DFT results

* Cd2LaNSi (Cmcm): DFT-PBEsol reflectance at 589 nm 51.87 %, refractive index at 589 nm 3.632, extinction coefficient at 589 nm 2.954, refractive index at 193 nm 1.069, extinction coefficient at 193 nm 1.764
* HfSn2 (Cmcm), [001], [010] shear strain component = +4.5%: DFT (LDA) reflectance at 589 nm 57.73 %, refractive index at 589 nm 4.061, extinction coefficient at 589 nm 3.580, refractive index at 193 nm 0.752, extinction coefficient at 193 nm 2.744
* carborundum (P3m1): HSE06+BSE reflectance at 589 nm 21.59 %, refractive index at 589 nm 2.736; vs expt.: SiC (moissanite): refractive index = 2.65 (single crystal, synthetic gemstone)
* YbI2 (Pnnm), +3.6% shear strain between [001] and [100]: HSE06+BSE reflectance at 589 nm 14.25 %, refractive index at 589 nm 2.212
* Co8Ta2TiW (P-4m2), pressure: 8 GPa: N12 reflectance at 589 nm 60.79 %, refractive index at 589 nm 2.957, extinction coefficient at 589 nm 3.809, refractive index at 193 nm 0.976, extinction coefficient at 193 nm 2.483
* Cu6InSn (P-6m2), at the lattice parameters of Ag6InSn: DFT (r2SCAN) reflectance at 589 nm 73.51 %, refractive index at 589 nm 1.326, extinction coefficient at 589 nm 3.822, refractive index at 193 nm 0.749, extinction coefficient at 193 nm 1.724
* KAgPtF6 (P312), -2% biaxial strain in the (0001) plane: DFT (r2SCAN) reflectance at 589 nm 8.630 %, refractive index at 589 nm 1.832, extinction coefficient at 589 nm 0.017, refractive index at 193 nm 1.398, extinction coefficient at 193 nm 0.878
* AsGa3In3Sb5 (Pmm2): DFT-PBEsol reflectance at 589 nm 77.33 %, refractive index at 589 nm 2.528, extinction coefficient at 589 nm 5.672, extinction coefficient at 193 nm 2.346